Compound  Symmetry  Case  Functional  Remark  Result
scheelite-type AgReO4  -  neutral Ag vacancy, cell size N_atoms = 24  r²SCAN  -  average displacement of first-nearest-neighbor atoms away from the defect site 0.100 Å; maximum host-atom displacement 0.273 Å
thortveitite-type Cd2V2O7  -  -  GGA-PBEsol  -  average distance between Cd and its 6 nearest neighbours 2.296 Å
CuFeI4  P2/m, #10  freestanding sheet, layer count 1  DFT-LDA  -  magnetic moment per atom 0.7 μB/atom
Cd5STe4  Cm, #8  neutral Cd vacancy (site 2 of 5), cell size N_atoms = 30  r²SCAN  doubtful  total spin magnetic moment of the cell 0.442 μ_B; maximum spin magnetic moment on a single atom 0.039 μ_B
RbYF4  R-3m, #166  -  PBE0@PBE  -  calculated largest energy gap near the Fermi level 10.07 eV; calculated occupied-unoccupied gap 10.07 eV
rock-salt AgCl(001) surface  Fm-3m, #225  film 13.6 angstroms in thickness  r²SCAN  -  avg. NN distance r_NN 2.748 Å; distance between the top and bottom atomic planes of the slab 11.26 Å; closest atom–atom distance 2.716 Å
antifluorite Na2Te(110) surface  -  film 7.8 angstroms in thickness  HSE06@PBE  -  CBM depth below vacuum 2.5 eV
LiH2N  Fddd  -  PBEsol+D3(BJ)  -  calculated largest energy gap near the Fermi level 3.053 eV; calculated occupied-unoccupied gap 3.053 eV
W3S3TeSe2  Cm, #8  freestanding sheet, layer count 1  PET-OMAD-S+D3(BJ) (machine-learned potential)  -  cleavage energy E_cl 0.9 J/m2
CdGeBr6  R3  sheet, 2 layers  HSE06@PBE  -  CBM depth below vacuum 5.2 eV
HfTeHF  Pmmm, #47  -  PET-MAD-S 1.6 (machine-learned potential)  -  volume 23 Å^3/atom
Nb3V2N5  Amm2  (010) surface, 14.3 Å film  GGA-PBEsol  -  surface energy σ 3.4 J/m2